formula, case, theory, remark, activation energy from the adsorbed reactant [eV]
reaction Ru(cymene)(chd)* → Ru(cyclo[C(C(CH3)2)CHCHC(CH3)CHCH])(chd)* + H* on Ru(0001), "chd: 1,3-cyclohexadiene, cymene: p-cymene", RPBE//rev-vdW-DF2, "the reactant is unbound in this method, so this means little", 0.44
the reaction Mo(C2H4)I3* → MoI3* + C2H4* on Mo(110), -, rev-vdW-DF2, "this method missed its lab check; the barrier may be far too high, as the path may not begin at the reactant's lowest pose; only an estimate, as no saddle converged", 0.63